First-principles data

* amorphous HfO2 surface bearing 6.7 OH groups per nm², full inhibitor layer of 1-octanethiol (bound by OctSH + OH* → C8H17S* + H2O), 1.19 nm² cell, 4.2 molecules per nm²: r2SCAN+rVV10 (remark: one patch of a glass that a learned potential made; the full layer is unfavourable at 200 °C and 100 Pa) mean length of the S-Hf bonds to the surface 2.61 Å, mean Bader charge of a molecule's largest adsorbed fragment -0.59 e, change in the cell's dipole moment from the uninhibited surface (positive if its positive end points outward) -0.46 e Å